formula & case & method & min. d(Hf–Ru), adsorbate Hf to surface Ru [Å] \\
\hline
Hf(OtBu)4 adsorbed on bare Ru(0001) & coverage 0.63 × 10¹⁴ cm⁻², molecular state & rev-vdW-DF2 & 2.61 \\